DFT results

We ran r²SCAN on Fe₂Ni₅Rh₅ (C2/m, monoclinic) and found that its site moments (Fe) is 3.25 μB.
When YSc₂Te (Cmcm, orthorhombic) is calculated with r2SCAN+rVV10, the site moments (Y) is 0.12 μB and the site moments (Sc) is 0.20 μB.